Simulation summary

| Crystal | Symmetry | System | Method | Remark | Result |
|---|---|---|---|---|---|
| (0001)-oriented β-Si3N4 with surface concentrations of 6.0 × 10¹⁴ OH/cm² and 6.0 × 10¹⁴ NH/cm² | - | B atom (bonded to 3 F, and to O of the surface) of intact adsorbed BF3, at a coverage of 0.67/nm² | HSE06 ΔSCF on r2SCAN+rVV10 geometries | its lab check passed, but had no case like this; the surface is metastable, as it has a lower form; a bond of the surface opens | binding energy Eb of the boron 1s level with respect to the vacuum level of the surface without adsorbates (calibrated to one measured line) 198.91 eV |
| bare Ta(110) | - | C atom (bonded to 2 H, C and S) of intact adsorbed EtSH, coverage 0.81 per nm² | r2SCAN on r2SCAN+rVV10 geometries | at best metastable, as a reacted form is lower | atoms-in-molecules (AIM) charge on C in the ground state -0.12 e; Bader charge of C with the core hole (hole charge included) -1.07 e; screening electrons gained by the adsorbate with the core hole (Bader count, which overstates charge transfer) 0.70 |
| amorphous Ga-Zn oxide (Ga:Zn = 2:1) | - | O atom (bonded to 3 Ga; 2.87 Å from the defect) at an O vacancy (charge 0; the missing O was bonded to 2 Ga and 1 Zn; nearest metals Ga at 1.2 Å, Ga at 1.5 Å, Zn at 2.7 Å, Ga at 3.5 Å and Zn at 3.6 Å) | HSE06 on r2SCAN geometries | such values missed their lab check; a learned potential made the glass; includes a lasting rearrangement of the glass | ¹⁷O QCC (C_Q) 6.00 MHz |
| CHC(O)O(a) → CHCO(a) + O(a) on the Ir(100) facet | - | - | RPBE//rev-vdW-DF2 | not checked against measurements | ΔEr (each adsorbed species calculated separately) 0.11 eV |
| Pt(111), with a quarter layer of O in fcc hollows (2×2) | - | C atom (in C9H9O3Ru; bonded to 2 H and C, and to Pt of the surface) of the adsorbed product of the step Ru(dmbd)(CO)3 → C9H9O3Ru* + H* (Ru(dmbd)(CO)3 dissociates at a C-H bond of one of the diene's methyls; dmbd = 2,3-dimethylbutadiene), coverage 0.94 per nm² | r2SCAN ΔSCF on r2SCAN+rVV10 geometries | its lab check passed, but had no case like this; the program warned about the relaxation's electronic state; the product may have lower forms | EB(C 1s) (EF = 0, calibrated to one experimental line) 283.23 eV |
| hexagonal TaN (tantalum(III) nitride) | P-6m2 | free-standing 0.72 nm thick (0001) film, 5-atomic-layer slab, Ta termination on both surfaces, ordered H overlayer adsorbed on the upper one at a coverage of 6.7 atoms/nm², 300 K, current ∥ [1-100] | PBEsol + non-self-consistent spin-orbit coupling on rescaled r2SCAN geometries | not checked against measurements; functionals differ widely on its moments | ballistic conductance per width G/W at -0.2 eV relative to the Fermi level 5.78 G₀/nm; ballistic conductance per width G/W at -0.1 eV relative to the Fermi level 5.02 G₀/nm; ballistic conductance per width G/W at +0.1 eV relative to the Fermi level 4.09 G₀/nm; ballistic conductance per width G/W at +0.2 eV relative to the Fermi level 3.62 G₀/nm |
| gaseous Mo(NH3) | - | name: amminemolybdenum | CCSD(T)//ωB97X-D3(BJ) | not checked against measurements | E(neutral) − E(anion) at the optimised anion geometry (weakly bound fragments) 0.87 eV |
| *CH3NC(CH2)N → *CH2CN + *CH3N on the Al-terminated (100) facet of NiAl | - | - | RPBE//rev-vdW-DF2 | not checked against measurements | ΔEr (each adsorbed species calculated separately) 0.24 eV |
| gas-phase oxidative addition Ru(acac)2(CO) + N2H4 → Ru(acac)2(NH2)2(CO) | - | acac: acetylacetonate | PBE0-D3(BJ)//ωB97X-D3(BJ) | the same calculation in ωB97M-V missed its lab check on activation energies; spin-contaminated | relative enthalpy ΔH of the singlet TS in step 2 of 2 at 298 K (separated reactants as zero) 110.7 kJ mol⁻¹ |
| reaction Ru(CH2CHCH2)2(cod)* → Ru(CH2CHCH2)(CH2CCH2)(cod)* + H* on Ru(0001) precovered with 7.5 CO per nm² | - | 1.59 nm² cell, cod: 1,5-cyclooctadiene | rev-vdW-DF2 | - | d(C–H) at the transition state for the bond being cleaved 1.64 angstrom; absolute value of the transition-state imaginary frequency, frozen slab 876 cm-1; Q_ads^TS (Bader, net) 0.28 e; E_ZPE(TS) − E_ZPE(IS) -0.15 eV |
| O vacancy close to the interface between SiO2 and 4H-SiC(11-20) | - | 0.0 Å into the amorphous SiO2 from interface 1, total charge +1, reaction: Si-H-Si → Si-Si + H on a nearby anion | r2SCAN meta-GGA | one path at one site in one model; only H's modes are counted; not checked against measurements | ZPE(TS) − ZPE(initial state), H isotope -0.067 eV; ZPE correction to the forward barrier (D) -0.047 eV; change in reverse barrier height due to zero-point energy, H case -0.153 eV; ΔE_ZPE,rev (D) -0.108 eV; zero-point vibrational energy (ZPVE) correction to the energy of reaction, with H 0.086 eV; difference in zero-point energy between products and reactants, with deuterium 0.061 eV |
| the aqueous cleavage of the Si-C bond of Si(OH)F2-CH3 (a cluster model of a low-k organosilicate) by water (helped by ethylenediamine) | - | 3 further explicit waters, etchant at 1 mol/L, associative path | LC-ωPBE-D3(BJ)/SMD//B3LYP-D4 | this method missed its lab check | ΔG‡ at 25 °C (maximum rise in G from the reactants or any prior minimum) 143.6 kJ mol⁻¹; per-bond log10 TST rate (rate in s⁻¹) for 1 M etchant at T = 25 °C -12.4 |
| amorphous oxide with a metal composition of In:Ga:Zn = 2:3:1 | - | Ga atom (bonded to 4 O at 1.77 to 1.92 Å), sample 7, generated by quenching, no defect introduced | LAK on r2SCAN geometries | such values missed their lab check; a learned potential made the glass | C_Q (e²qQ/h) of ⁷¹Ga -26.2 MHz |
| uncoated GaN(10-10) substrate | - | ordered monolayer of the thiol C11H25NS (R-SH → RS* + H*, R = 11-aminoundecyl, H* on a surface anion), 2-molecule cell, 2.43 molecules/nm² | optB88-vdW on rev-vdW-DF2 geometries | this kind of calculation missed its lab check; such changes were mostly too negative | coating-induced work function change Δφ from the vacuum level shift under flat-band conditions -0.67 eV |
| 4H-carborundum | - | sulfur incorporated on the carbon sublattice complexed with germanium incorporated on the silicon sublattice, hh configuration (C at an h site, Si at an h site), magnetic moment 0 μB in charge state +2 and 1 μB in charge state +1 | DD-r2SCAN | the pair isn't bound at some charges | E(+1/+2) - E_VBM 2.69 eV; E_CBM - E(+1/+2) 0.81 eV |
| monoclinic hafnium(IV) oxide | P21/c | titanium incorporated on the hafnium sublattice complexed with carbon incorporated on the oxygen sublattice, charge +2, on the O site with 3 Hf at 2.04 to 2.14 Å, atom: Ti with 6 O at 1.95 to 2.32 Å and 1 C at 1.98 Å, part of the defect | HSE06 ΔSCF on r2SCAN geometries | such values missed their lab check, which had only other elements | Ti 2p BE shift referenced to the titanium-on-hafnium defect with charge 0 -1.42 eV |